DFT results

Fe2AlVO6 [P1] by r2SCAN+U -> formation energy -2.29 eV per atom
PtBe5 [P63mc] by DFT-r2SCAN -> formation energy -0.47 eV per atom
Li3Hf4As5 [R-3m], spin-restricted by DFT-r2SCAN -> volume 17.6 Å^3/atom
K2UCmO6 [I4/mmm] by r2SCAN+U -> calculated bandgap 0.58 eV